Computed values

Compound & Space group & Case & Method & Work function [eV] \\
\hline
Ru2PtGa3 & - & (010) film, about 13 Å thick ({110} on the underlying cubic axes), with Cu for the outermost Ru & DFT-LDA & 5.04 \\
LaCuZnGa$_{2}$ & I$\bar{4}$m2 & (1 0 0) slab, 8.5 Å thick film & r²SCAN+SOC & 3.65 \\